{"compound": "4H-SiC", "system": "vacancy–sulfur complex (V_C–S_C), 4H polytype, charge +2, on the C site with 4 Si at 1.89 Å and the C site with 4 Si at 1.88 to 1.90 Å, atom: Si with 2 C at 1.87 Å, 1 S at 2.39 Å and 1 Si at 2.42 Å, 1.6 Å from the defect", "method": "HSE06 ΔSCF on r2SCAN geometries", "remark": "such values missed their lab check; the frozen core may make Si's shifts 10 to 20% too large", "core-level Si 2p binding-energy shift (relative to the same site in the perfect crystal) [eV]": 0.95, "core-level Si 2p binding-energy shift (relative to the mean over Si's sites in the perfect crystal) [eV]": 0.97}